Computed values

| formula | symmetry | case | theory | remark | initial-state O 1s binding-energy shift from the perfect crystal (one atom 2.2 Å from the defect's centre) [eV] | initial-state O 1s binding-energy shift from the perfect crystal (one atom 2.3 Å from the defect's centre) [eV] | initial-state O 1s binding-energy shift from the perfect crystal (one atom 2.4 Å from the defect's centre) [eV] | initial-state O 1s binding-energy shift from the perfect crystal (one atom 2.7 Å from the defect's centre) [eV] | initial-state O 1s binding-energy shift from the perfect crystal (one atom 3.0 Å from the defect's centre) [eV] | initial-state O 1s binding-energy shift from the perfect crystal (one atom 3.1 Å from the defect's centre, the lower in value of 2 sorts there) [eV] |
|---|---|---|---|---|---|---|---|---|---|---|
| monoclinic hafnia | P21/c | substitutional sulfur on the oxygen site next to interstitial lithium (S_O–Li_i), charge state +1, at the O site coordinated by 3 Hf at 2.04–2.14 Å | DFT-r2SCAN | such values missed their lab check | 0.35 | 0.43 | 0.08 | 0.46 | 0.32 | 0.20 |